Simulation summary

1. Ge(111), with one H on each top Ge atom, etch step (*Ge)GeF3 + HF(g) + HF(g) → *GeH + GeF4(g) + HF(g) (HF breaking the last Ge-Ge back bond, with a second HF as the proton's relay; once the site has reacted with 2 HF), 1.25 nm² cell: HSE06-D3(BJ)//r2SCAN+rVV10 (remark: r2SCAN+rVV10 missed its lab check on barriers; a better way to the gas may need less; other bonds change too; the product probably lies well above its usual form) effective barrier (largest energy rise from an earlier to a later state along the pathway, including desorption) 2.39 eV
2. outward diffusion of H at the Si/Ti-terminated Ti5Si3(0001) surface, the most weakly bound atom of an adsorbed layer of 10.4 H atoms/nm² (5 per cell), with the others left on the surface, from its most stable site 2.15 to 4.3 Å deep to that up to 2.15 Å deep: BEEF-vdW on rescaled rev-vdW-DF2 geometries (remark: not checked against measurements) overall energy barrier without zero-point correction 0.35 eV
3. hydroxylated (0001) surface of α-Al2O3 with a bridging OH density of 15.3 nm⁻², reaction O-H* + Ga2Cl6 → O-Ga2Cl5* + HCl (first ligand exchange), in-plane supercell area 1.37 nm²: RPBE//r2SCAN+rVV10 (remark: r2SCAN+rVV10 missed its lab check on barriers; a barrierless path may exist; a higher saddle may lie on the way; other bonds change too; the path ends above the lowest product, and the step's own rise may be far lower) overall reaction barrier, maximum energy rise from any state to a subsequent state, including product desorption 1.13 eV
4. hydroxylated m-HfO2(001) with 7.6 bridging OH groups per nm², reaction O-H* + MgCp2 → O-Mg(C5H5)* + CpH (first ligand exchange), in-plane supercell area 1.06 nm²: RPBE//r2SCAN+rVV10 (remark: r2SCAN+rVV10 missed its lab check on barriers; a higher saddle may lie on the way; the path ends above the lowest product, and the step's own rise may be far lower) overall reaction barrier, maximum energy rise from any state to a subsequent state, including product desorption 0.90 eV